A-La₂O₃, substitutional antimony on the lanthanum site (Sb_La), charge +1, spin 1/2, about C3v symmetry, nucleus: La with 7 O at 2.34 to 2.66 Å, 3.65 Å from the atom with the most spin, mean of 3 alike by PBEsol on HSE06 geometries (remark: this charge is never the stable one; the isotropic part lacks core polarization) → isotropic hyperfine constant a_iso of ¹³⁹La 10.7 MHz, anisotropic ¹³⁹La hyperfine coupling constant b (A∥ = a + 2b) 0.89 MHz